First-principles data

## Bi2CsF7 (Cmmm), at 7.5 GPa
r2SCAN results
remark: without LO-TO splitting
highest zone-center phonon frequency: 520 cm⁻¹

## half-Heusler SnPdHf (F-43m), at 1 GPa
HSE06 results
computed smallest direct gap: 1.768 eV

## Ca2PSb2 (Immm)
r2SCAN results
formation energy: -0.83 eV per atom

## InLi2BS4 (I-4)
LDA results
mean electron effective mass: 0.38 electron masses

## In2Ga4PSb5 (P3m1), biaxially strained by -1.2% in the (11-20) plane
PBEsol results
remark: without LO-TO splitting
highest zone-center phonon frequency: 339 cm⁻¹

## Cu2LaSi (R-3m), with the lattice vectors of LaNi2Si
r2SCAN results
remark: without LO-TO splitting
highest zone-center phonon frequency: 378 cm⁻¹

## Zn2BeMgS4 (P3m1)
LC-ωPBE results
computed smallest direct gap: 9.020 eV

## CuAg3 (I4/mmm), with the lattice vectors of Pd3Cu
r2SCAN+rVV10 results
computed band gap: 0.00 eV

## WHfVO6 (P2)
HSE06 results
volume: 22.3 Å³ per atom

## PbGe9 (R3m)
GFN1-xTB (tight binding) results
volume: 25.9 Å³ per atom

## TiSn2S2Se4 (P-3m1)
LDA (VWN) results
remark: doubtful: the gap is so narrow that the bands may be crossed or inverted
computed smallest direct gap: 0.194 eV

## NbLaBa2O6 (I4/m), uniaxial strain ∥ [100]: -1.6%
PBEsol results
lowest optical phonon at the zone centre (negative if imaginary): -56.93 cm⁻¹

## RuCuNiPt (Pmmm)
HSEsol results
density of states within about 0.4 eV of the Fermi level: 0.931 states/eV per atom
highest zone-centre vibration of the computed cell: 297.3 cm⁻¹

## KRbP2F8 (C2), with the lattice vectors of RbKAs2F8
r2SCAN results
lowest optical phonon at the zone centre (negative if imaginary): 39.26 cm⁻¹
mean electronic relative permittivity: 2.014
long-wavelength refractive index (mean over directions): 1.419

## Y2ScInN4 (Pmm2), -2.4% uniaxial strain along [001]
r2SCAN results
volume: 13.2 Å³ per atom

## GaSb (R-3m)
LDA results
volume: 27.9 Å³ per atom